First-principles data

Within r²SCAN, BaCoAl$_4$ [Pmma] is found to have an interband ε2 (3 eV) of 17 and an interband ε2 (5 eV) of 7.6.

Within r²SCAN, NiPd$_3$Zn$_{12}$ [P4/mmm] is found to have an interband ε2 (0.5 eV) of 37, an interband ε2 (0.75 eV) of 22, an interband ε2 (1 eV) of 7.2, an interband ε2 (1.25 eV) of 3.8, an interband ε2 (1.5 eV) of 2.8 and an interband ε2 (2 eV) of 9.4.

Within r²SCAN, SrIr$_2$Sn$_2$ [I4/mmm] is found to have an interband ε2 (3 eV) of 13 and an interband ε2 (5 eV) of 6.2.

Zr$_2$NbRu$_5$Si$_2$ [P4/mbm] was studied in r²SCAN, where its interband ε2 (3 eV) equals 25 and its interband ε2 (5 eV) equals 14.

Ce3Ni2Sn7 [Cmmm] was studied in r²SCAN, where its interband ε2 (3 eV) equals 17 and its interband ε2 (5 eV) equals 8.5.

Within r²SCAN, Zr$_2$Rh$_6$C [Fm$\bar{3}$m] is found to have an interband ε2 (0.5 eV) of 41, an interband ε2 (0.75 eV) of 29, an interband ε2 (1 eV) of 21, an interband ε2 (1.25 eV) of 13, an interband ε2 (1.5 eV) of 25 and an interband ε2 (2 eV) of 23.

Sc4AuGa3 [P4/mmm] was studied in r²SCAN, where its interband ε2 (0.5 eV) equals 35, its interband ε2 (0.75 eV) equals 47, its interband ε2 (1 eV) equals 38, its interband ε2 (1.25 eV) equals 40, its interband ε2 (1.5 eV) equals 31 and its interband ε2 (2 eV) equals 21.

Ca$_2$LaS$_3$ [Immm] was studied in r²SCAN, where its interband ε2 (3 eV) equals 0.33 and its interband ε2 (5 eV) equals 3.8.

Within r²SCAN, MgRh$_6$Ge$_4$ [P$\bar{6}$m2] is found to have an interband ε2 (3 eV) of 13 and an interband ε2 (5 eV) of 9.6.

Within r²SCAN, EuRu$_2$GeAs [I4mm] is found to have an interband ε2 (0.5 eV) of 46, an interband ε2 (0.75 eV) of 26, an interband ε2 (1 eV) of 15, an interband ε2 (1.25 eV) of 14, an interband ε2 (1.5 eV) of 14 and an interband ε2 (2 eV) of 15.

Within r²SCAN, ScCo$_2$ [Fd$\bar{3}$m] is found to have an interband ε2 (3 eV) of 13 and an interband ε2 (5 eV) of 8.1.

Ni$_2$SbSe$_2$ [P6$_3$/mmc] was studied in r²SCAN+rVV10, where its interband ε2 (0.5 eV) equals 43, its interband ε2 (0.75 eV) equals 34, its interband ε2 (1 eV) equals 22, its interband ε2 (1.25 eV) equals 32, its interband ε2 (1.5 eV) equals 22 and its interband ε2 (2 eV) equals 19.

Within r²SCAN, Ti2Co2Au [P4/mbm] is found to have an interband ε2 (0.5 eV) of 87, an interband ε2 (0.75 eV) of 51, an interband ε2 (1 eV) of 41, an interband ε2 (1.25 eV) of 31, an interband ε2 (1.5 eV) of 28 and an interband ε2 (2 eV) of 25.

Y$_2$Pt$_8$Sb [Amm2] was studied in r²SCAN, where its interband ε2 (3 eV) equals 13 and its interband ε2 (5 eV) equals 7.0.

Ag$_3$Zn$_4$ [P6$_3$/m] was studied in r²SCAN, where its interband ε2 (3 eV) equals 14 and its interband ε2 (5 eV) equals 3.2.

Within r²SCAN, Mg$_3$AgBi [P2$_1$/m] is found to have an interband ε2 (3 eV) of 14 and an interband ε2 (5 eV) of 3.3.